Al4BaO7 in Pnma, #62, Si dopant on an Al site, crystallographic site 8d, x/a = 0.09, y/b = 0.63, z/c = 0.29 | DD-RSH-CAM | E(-/+) - E_VBM: 7.86 eV | E_CBM - E(-/+): 0.49 eV
zinc-blende ZnTe, Zn vacancy paired with a H interstitial defect | HSE (remark: shallow levels aren't counted) | maximum stable charge: 0 e
MoCrGa2O6 in C2/c, #15, (1 0 0) slab, outermost layer Ga, subsurface O | r2SCAN+U | E_surf: 1.25 J m-2
Ga6Ca5O14 in Cmc21, #36, antisite Ca on the Ga sublattice, 8b position, fractional coordinates 0.24, 0.1, 0.27 | r2SCAN with HSE06 band edges (remark: further charges may be stable) | no. of unpaired e⁻ (charge 0): 1 | no. of unpaired e⁻ (charge -1): 0.00
ZrS2 in P63mc, P on S's site, site 2b at 1/3 2/3 0.38 | r2SCAN+rVV10 with HSE06 band edges | zero-phonon line energy E_ZPL for capture of an electron by the defect with charge 0: 1.17 eV | reorganisation energy λ for electron capture by a centre of charge 0: 0.48 eV | mean energy of the phonons coupled to electron capture by a center of charge 0: 30 meV | lower bound on the electron–phonon coupling strength (Huang–Rhys S) for electron capture at defect charge 0: 16.3 | classical ΔE_b for nonradiative electron capture at charge 0: 0.24 eV | E_em (radiative e⁻ capture, initial charge 0): 0.68 eV
m-hafnium dioxide, Si dopant on a Hf site paired with a Sr dopant on a Hf site | PBE0 (remark: some electrons of Si_Hf–Sr_Hf(-4) may be the host's own; some electrons of Si_Hf(-2) may be the host's own) | pair binding energy ((Si(Hf)-Sr(Hf))^{4-} from Si(Hf)^{2-} + Sr(Hf)^{2-}, positive if bound): -0.23 eV
Al2Ge2O7 in C2/c, #15, Mg dopant on an Al site, in the growth limit that most favours this defect | r2SCAN with HSE06 band edges | defect formation enthalpy with the Fermi energy at midgap: 0.85 eV
BeO, Cl migration by the interstitial mechanism, wurtzite, charge -1 | r²SCAN (remark: this method missed its lab check) | migration energy barrier for 3D percolation: 2.04 eV
Ca2Ge7O16 in P-4b2, #117, interstitial Ge | r2SCAN with HSE06 band edges (remark: further charges may be stable) | zero-phonon line for hole capture in charge state 0: 3.46 eV | relaxation energy E_rel (hole capture, initial charge 0): 1.43 eV | ⟨ħω⟩ (h⁺ capture, initial q = 0): 49 meV | classical hole capture barrier (q = 0): 0.72 eV | PL peak position for radiative hole capture by the 0 charge state: 2.03 eV | PL band width W(300 K) for hole capture by the 0 state: 0.72 eV
Sn6Mn6Tb in P6/mmm, #191, (10-11) slab, outermost layer 2 Sn, subsurface 3 Mn | r²SCAN | WF: 4.35 eV
Bi3S4 in C2/m, #12, (0 0 1) slab, outermost layer half a layer of S, subsurface half a layer of Bi, half a layer of S and Bi | r2SCAN+rVV10 | out-of-plane displacement of outer sulfur atoms (positive away from the slab centre): -0.28 angstrom
NiAgSbS3 in P212121, #19, Mn dopant on a Ni site | r2SCAN with HSE06 band edges (remark: further charges may be stable) | no. of unpaired e⁻ (charge +1): 4 | no. of unpaired e⁻ (charge 0): 3
(BixGa1−x)2Te3 (x = 0.8665) in R-3m, #166, substitutionally disordered alloy | r2SCAN+rVV10 | atomic volume: 34.7 Å³/atom
AlN in Fm-3m, (210) surface, ending in AlN over AlN | r²SCAN | E_CBM − E_SS (lowest unoccupied surface state): 2.48 eV | mean of the two principal surface stresses (tension positive): 2.3 N/m
TiTa3O6 in R-3, (11-20) surface, ending in O over O (out of TaO2), TaO (out of TaO2) and TaO | r2SCAN+U | out-of-plane displacement of outer oxygen atoms (positive away from the slab centre): -0.14 angstrom
gamma-Ge3N4 in Fd-3m, N vacancy | r2SCAN with HSE06 band edges | PL band width W(300 K) for electron capture by the +2 state: 0.56 eV
NiPtIrO6 in P-31c, (10-12) surface, ending in half a plane of O over 2 O, half a plane of O and PtIr | r²SCAN | sphere-integrated magnetisation of the outermost iridium atoms: 0.46 μ_B | sphere-integrated magnetisation of the outermost nickel atoms: 1.46 μ_B
pentavanadium trisilicide in P63/mcm, #193, isolated Ga impurity | r²SCAN (remark: it replaces Si; with a chemical potential of -0.92 eV for the replaced atom) | solution enthalpy referenced to the pure solute element: 0.10 eV
α-quartz silicon dioxide in P3221, #154, Sn hopping between interstitial positions, q=0 | r²SCAN (remark: r2SCAN's barrier changed by +0.57 eV from the smaller supercell to the larger, so it may not be converged in the cell's size; The lowest form's or the saddle's largest moves, in the smaller cell and then in HSE06, add up to over 0.8 Å, so HSE06's value is less sure) | [0 0 1] migration barrier: 0.93 eV | activation barrier for 3D migration (upper bound): 1.62 eV
diamond-cubic germanium, Bi on a lattice site paired with In on a lattice site | HSE (remark: shallow levels aren't counted) | charge state stable across the entire band gap: 0 e
trigonal V6C5, (2-1-14) slab, outermost layer V6C5, subsurface V6C5 | r²SCAN | WF: 4.12 eV
MgBa2O3 in C2/c, #15, (0 0 1) slab, outermost layer O, subsurface Ba, from the bulk band edges | r²SCAN | electron affinity (EA): 0.56 eV
CaCo2Ge2 in I4/mmm, dilute P solute | r²SCAN (remark: it replaces Ge; with a chemical potential of -0.48 eV for the replaced atom) | solution enthalpy referenced to the pure solute element: -1.69 eV
WSc2O6 in P42/mnm, #136, interstitial Sc | HSE (remark: further charges may be stable) | E(2+/3+) - E_VBM: 3.07 eV | E_CBM - E(2+/3+): 0.86 eV | E(+/2+) - E_VBM: 3.41 eV | E_CBM - E(+/2+): 0.52 eV
indium gallium zinc oxide in P2/m, #10, W dopant on an In site, ordered alloy structure | HSE (remark: W_In(+3) may not be converged; shallow levels aren't counted) | maximum stable charge: 3 e
Tb5Tl3 in I4/mcm, (100) surface, ending in Tb over Tl | r²SCAN | WF: 3.49 eV
Ni2Si0.625Ge0.375O4 in Fd-3m, #227, substitutionally disordered alloy | HSE | calculated electronic band gap: 4.61 eV
B2 CdYb | r²SCAN | nearest-neighbour Yb–Cd distance: 3.24 angstrom
ZrCu2Na2S4 in C2/m, #12, (0 0 1) slab, outermost layer Na, subsurface S, from the bulk band edges | r²SCAN | VBM depth below vacuum: 2.64 eV
Al9Fe3Si in P63/mmc, #194, (0001) slab, outermost layer Si, subsurface 3 Al and, on the other side, outermost layer 3 Al, subsurface Fe3Al3 | r²SCAN | averaged surface energy E_surf: 1.46 J m-2 | directionally averaged mean tensile surface stress f: 1.9 N/m
Ga2SiSe in I-42d, #122, F dopant on a Se site | r2SCAN with HSE06 band edges | E(-/+) - E_VBM: 0.98 eV | E_CBM - E(-/+): 0.78 eV
NbSe2ICl in P-1 | r2SCAN+rVV10 | layer exfoliation energy: 15.8 meV/Å² | exfoliation energy: 63 meV atom⁻¹ | exfoliation energy E_exf referenced to a more stable stacking sequence: 16.0 meV/Å²